When Ta2O5 (space group Cmmm, orthorhombic) is calculated with mBJ, the theoretical widest gap near the Fermi level is 3.569 eV and the theoretical gap between filled and empty levels is 3.569 eV. In experiments on Ta2O5 (phase not stated), the band gap is 4.2 eV (300 K). When a 2D form of GeSb2Se4 (space group R3m, rhombohedral) (1-layer-thick film) is calculated with DFT-LDA (remark: doubtful), the ionization potential is 5.92 eV. We ran DFT (PBEsol) on the (001) surface of TaSi2 (space group I4/mmm) (12.3 Å film) and found that its work function is 4.19 eV. Measurements on TaSi2 (P6222) find a work function of 4.71 eV (298 K). We ran DFT (PBEsol) on a Ge substitutional on Si (Ge_Si) (next to 2 Ni) in Ni2Hf3Si3 (space group Cmcm, orthorhombic) (Ge doping level: 16.7%) and found that its density of states within about 0.4 eV of the Fermi level is 0.472 states/eV per atom. We ran DFT-LDA on Cu2ThSi2 (space group I4/mmm, tetragonal) and found that its density of states within about 0.2 eV of the Fermi level is 0.302 states/eV per atom. When a Bi substitutional on Ta (Bi_Ta) (6-fold site) in Ta2W2S3Te3Se2 (space group P3m1, trigonal) (Bi doping level: 25%) is calculated with rVV10, the lattice constant a is 3.461 Å, the lattice constant c is 27.21 Å, the mean distance from the doped site to its 6 nearest neighbours is 3.142 Å and the change in volume per atom is 2.938 %. When AlFeF5 (space group Immm, orthorhombic) is calculated with DFT (PBE), the formation energy is -2.82 eV/atom. When SnGe3O8 (space group P2/m) is calculated with SevenNet-0 (machine-learned potential), the formation energy is -1.64 eV/atom.